Simulation summary

- (010) Al3AsPSb surface (Cm, no. 8), 6.1 Å thick layer: DFT-LDA electron affinity (EA) 5.30 eV
- (0001) α-quartz silica surface, 9.1 Å thick layer: DFT (PBEsol) electron affinity (EA) 4.69 eV [expt.: SiO2 (phase not stated): electron affinity = 0.9 eV]
- (100) CaH4Sr surface (Pmn2_1, no. 31), 3.7 Å thick layer: optB88-vdW electron affinity (EA) 1.60 eV
- γ-SnF2 (P41212), (001) surface, 10.2 Å film: DFT (PBEsol) electron affinity (EA) 2.65 eV
- (010) GeSi7 surface (Cmm2, no. 35), 14.2 Å film with H-terminated surfaces: DFT (PBE) electron affinity (EA) 3.95 eV
- (11-20) Al2As3Ga surface (P3m1, no. 156), 8.0 Å thick layer: HSE06@PBE electron affinity (EA) 3.93 eV
- (001) GeO4Si surface (P-42_1m, no. 113), 11.1 Å thick layer: DFT (PBEsol) electron affinity (EA) 5.50 eV
- HfS4Zr, atomically thin sheet: HSE06 hybrid DFT electron affinity (EA) 5.00 eV